Simulation summary

* orthorhombic ruthenium diboride, spin-orbit: if heavy: r²SCAN logarithmic mean energy of the phonons that couple 30.4 meV, London penetration depth without defects in r2SCAN, with any correction for spin-orbit coupling 64 nm, coherence length without defects in r2SCAN, with any correction for spin-orbit coupling 1036 nm, spread of the superconducting gap over the Fermi surface in r2SCAN, with any correction for spin-orbit coupling 149 %, product of λ and the phonons' mean square energy in r2SCAN, with any correction for spin-orbit coupling 764 meV²
* zirconium niobium nitride ZrNb<sub>13</sub>N [P4/mmm]: GGA-PBEsol logarithmic mean energy of the phonons that couple 14.1 meV, London penetration depth without defects 48 nm, coherence length without defects 18 nm, spread of the superconducting gap over the Fermi surface 28 %, product of λ and the phonons' mean square energy 378 meV²
* lithium indium selenide LiIn<sub>4</sub>Se<sub>5</sub> [I4/m]: GGA-PBEsol logarithmic mean energy of the phonons that couple 11.2 meV, London penetration depth without defects 57 nm, coherence length without defects 249 nm, spread of the superconducting gap over the Fermi surface 20 %, product of λ and the phonons' mean square energy 102 meV²
* intermetallic WRe [P4<sub>2</sub>/mmc]: r²SCAN logarithmic mean energy of the phonons that couple 11.1 meV, London penetration depth without defects in r2SCAN 64 nm, coherence length without defects in r2SCAN 11 nm, spread of the superconducting gap over the Fermi surface in r2SCAN 27 %, product of λ and the phonons' mean square energy in r2SCAN 300 meV²
* intermetallic TiNb<sub>2</sub> [P-3m1], spin-orbit: if heavy: r²SCAN logarithmic mean energy of the phonons that couple 14.7 meV, London penetration depth without defects in r2SCAN, with any correction for spin-orbit coupling 58 nm, coherence length without defects in r2SCAN, with any correction for spin-orbit coupling 10 nm, spread of the superconducting gap over the Fermi surface in r2SCAN, with any correction for spin-orbit coupling 17 %, product of λ and the phonons' mean square energy in r2SCAN, with any correction for spin-orbit coupling 408 meV²
* lithium carbide LiC<sub>5</sub> [C2/m], spin-orbit: if heavy: r²SCAN logarithmic mean energy of the phonons that couple 89.0 meV, coherence length without defects in r2SCAN, with any correction for spin-orbit coupling 744 nm, spread of the superconducting gap over the Fermi surface in r2SCAN, with any correction for spin-orbit coupling 15 %, product of λ and the phonons' mean square energy in r2SCAN, with any correction for spin-orbit coupling 6739 meV²
* titanium molybdenum carbide TiMoC<sub>2</sub> [I4<sub>1</sub>/amd]: GGA-PBEsol logarithmic mean energy of the phonons that couple 20.3 meV, London penetration depth without defects 51 nm, coherence length without defects 14 nm, spread of the superconducting gap over the Fermi surface 34 %, product of λ and the phonons' mean square energy 1455 meV²
* lithium palladium hydride Li<sub>2</sub>Pd<sub>2</sub>H<sub>3</sub> [Cmmm]: GGA-PBEsol logarithmic mean energy of the phonons that couple 45.1 meV, London penetration depth without defects 42 nm, coherence length without defects 535 nm, spread of the superconducting gap over the Fermi surface 151 %, product of λ and the phonons' mean square energy 2373 meV²
* terbium yttrium selenide TbYSe<sub>2</sub> [R-3m]: GGA-PBEsol logarithmic mean energy of the phonons that couple 10.2 meV, London penetration depth without defects 40 nm, coherence length without defects 211 nm, spread of the superconducting gap over the Fermi surface 69 %, product of λ and the phonons' mean square energy 113 meV²
* V<sub>4</sub>CP<sub>3</sub> [P6<sub>3</sub>/mmc]: GGA-PBEsol logarithmic mean energy of the phonons that couple 35.2 meV, product of λ and the phonons' mean square energy 419 meV²
* ScCoB4 [Pbam]: GGA-PBEsol logarithmic mean energy of the phonons that couple 47.2 meV, London penetration depth without defects 79 nm, coherence length without defects 1105 nm, product of λ and the phonons' mean square energy 1231 meV²
* Ti3SiC2 [P63/mmc]: r²SCAN logarithmic mean energy of the phonons that couple 29.5 meV, London penetration depth without defects in r2SCAN 54 nm, coherence length without defects in r2SCAN 1210 nm, product of λ and the phonons' mean square energy in r2SCAN 626 meV²